clean monoclinic ZrO2(001) surface, Cl atom (in ClMoO2; bonded to Mo) of reacted MoO2Cl2 (split into ClMoO2 (on O and Zr) and Cl (on Zr)), surface coverage 0.93 nm⁻²; r2SCAN+rVV10 (remark: the surface is metastable, as it has a lower form; other products may be lower); bond length d(Cl-Mo) 2.24 Å; height relative to the topmost heavy atom of the surface before adsorption 3.2 Å